First-principles data

- orthorhombic ordered Mg0.25Hg0.75Se in Pmm2, orthorhombic: SevenNet-l3i5 (machine-learned potential) V/N 30.0 A^3/atom